When the (101) surface of CeNiSb2 [P4/nmm] (11.8 Å film) is calculated with SevenNet-0 (machine-learned potential), the surface formation energy is 0.55 J/m2.
We ran DFT-PBEsol on the (10-10) surface of Rh5Cr [P-62m, No. 189] (slab thickness = 16.0 Å) and found that its surface formation energy is 3.12 J/m2.
When the (11-20) surface of PbLaSbO6 [P312, No. 149] (slab thickness = 8.2 Å) is calculated with DFT-PBEsol, the surface formation energy is 1.10 J/m2.
When the (10-10) surface of CoWGe [P-62m, No. 189] (slab thickness = 20.7 Å) is calculated with DFT (r2SCAN), the surface formation energy is 2.32 J/m2.
When the (110) surface of Co2Ge3O8 [C2/m, No. 12] (slab thickness = 14.7 Å) is calculated with DFT-PBEsol, the surface formation energy is 1.08 J/m2.
We ran rev-vdW-DF2 on the (010) surface of Zn2Pb3S5 [C2/m, No. 12] (slab thickness = 6.1 Å) (remark: doubtful: it includes the strain energy of another functional's geometry) and found that its surface formation energy is 0.50 J/m2.
We ran rVV10 on the (11-20) surface of SnTaSe2 [P-6m2, No. 187] (slab thickness = 10.2 Å) (remark: doubtful: it includes the strain energy of another functional's geometry) and found that its surface formation energy is 0.94 J/m2.
When the (100) surface of Mo4TaTi [Cmmm, No. 65] (slab thickness = 6.7 Å) is calculated with DFT (r2SCAN), the surface formation energy is 2.97 J/m2.
We ran r2SCAN-L on the (101) surface of AlPd3 [I4/mcm, No. 140] (slab thickness = 6.7 Å) (remark: doubtful: it includes the strain energy of another functional's geometry) and found that its surface formation energy is 1.40 J/m2.
When the (10-10) surface of LaPt2Ga [P63/mmc] (15.2 Å film) is calculated with vdW-DF-C09 (remark: doubtful: it includes the strain energy of another functional's geometry), the surface formation energy is 2.02 J/m2.
When the (11-20) surface of SnSrO3 [R-3c, No. 167] (slab thickness = 8.6 Å) is calculated with DFT (r2SCAN), the surface formation energy is 1.37 J/m2.
We ran DFT (r2SCAN) on the (11-20) surface of Zr4GeC2S [P-6m2, No. 187] (slab thickness = 6.7 Å) and found that its surface formation energy is 2.15 J/m2.
We ran hybrid DFT (HSE06) on the (100) surface of IrRuBaAs2 [I-4m2, No. 119] (slab thickness = 8.2 Å) (remark: doubtful: it includes the strain energy of another functional's geometry) and found that its surface formation energy is 1.18 J/m2.
When the (010) surface of BaCuBiTe3 [P21/m] (13.2 Å film) is calculated with WC (remark: doubtful: it includes the strain energy of another functional's geometry), the surface formation energy is 0.46 J/m2.
When the (100) surface of Cu2InSn [Pmmn] (8.1 Å film) is calculated with SevenNet-0 (machine-learned potential), the surface formation energy is 0.70 J/m2.
When the (100) surface of Rh3W [I4/mmm, No. 139] (slab thickness = 9.5 Å) is calculated with DFT (r2SCAN), the surface formation energy is 2.94 J/m2.
When the (010) surface of Al5Zn2Sr [Immm, No. 71] (slab thickness = 11.0 Å) is calculated with r2SCAN+SOC (remark: doubtful: it includes the strain energy of another functional's geometry), the surface formation energy is 0.90 J/m2.
When the (10-10) surface of Mg3N2 [P6_3/mmc, No. 194] (slab thickness = 6.0 Å) is calculated with HSE12 (remark: doubtful: it includes the strain energy of another functional's geometry), the surface formation energy is 1.35 J/m2.
We ran DFT-PBEsol on the (110) surface of Mg8La [I4/mmm] (6.8 Å film) and found that its surface formation energy is 0.75 J/m2.
When the (100) surface of GaRuMg [Amm2, No. 38] (slab thickness = 10.5 Å) is calculated with hybrid DFT (HSE06) (remark: doubtful: it includes the strain energy of another functional's geometry), the surface formation energy is 1.39 J/m2.
When the (101) surface of Sr4Ag [I4/m] (11.2 Å film) is calculated with hybrid DFT (HSE06) (remark: doubtful: it includes the strain energy of another functional's geometry), the surface formation energy is 0.45 J/m2.
We ran hybrid DFT (HSE06) on the (110) surface of TiRb2Br4I2 [C2/m, No. 12] (slab thickness = 12.4 Å) and found that its surface formation energy is 0.04 J/m2.
When the (100) surface of Zn2Rh5Ti [I4/mmm, No. 139] (slab thickness = 9.8 Å) is calculated with DFT-PBEsol, the surface formation energy is 2.39 J/m2.
When the (10-11) surface of Au2Ti2C [R-3m, No. 166] (slab thickness = 7.9 Å) is calculated with AM05 (remark: doubtful: it includes the strain energy of another functional's geometry), the surface formation energy is 1.97 J/m2.
When the (001) surface of Sn3GaSc2 [I4_1/amd, No. 141] (slab thickness = 15.1 Å) is calculated with DFT (LDA) (remark: doubtful: it includes the strain energy of another functional's geometry), the surface formation energy is 1.10 J/m2.
We ran GAM on the (010) surface of SnAgScS3 [Cmcm, No. 63] (slab thickness = 20.5 Å) (remark: doubtful: it includes the strain energy of another functional's geometry) and found that its surface formation energy is 0.12 J/m2.
We ran PET-OMat-S (machine-learned potential) on the (100) surface of CoNi3 [Imm2] (6.1 Å film) and found that its surface formation energy is 2.45 J/m2.
When the (11-20) surface of Hf2AsP [R3m, No. 160] (slab thickness = 9.1 Å) is calculated with mBEEF (remark: doubtful: it includes the strain energy of another functional's geometry), the surface formation energy is 1.67 J/m2.
We ran DFT (r2SCAN) on the (11-20) surface of SnPbMgS3 [P3m1, No. 156] (slab thickness = 7.9 Å) (remark: doubtful: it includes the strain energy of another functional's geometry) and found that its surface formation energy is 0.21 J/m2.
When the (0001) surface of Co3Al4 [R-3m] (12.8 Å film) is calculated with DFT (LDA) (remark: doubtful: it includes the strain energy of another functional's geometry), the surface formation energy is 2.02 J/m2.
When the (111) surface of Ni8N [Fm-3m] (8.2 Å film) is calculated with DFT (r2SCAN), the surface formation energy is 2.10 J/m2.
When the (100) surface of YTe2 [P4/nmm, No. 129] (slab thickness = 6.6 Å) is calculated with DFT (r2SCAN), the surface formation energy is 0.63 J/m2.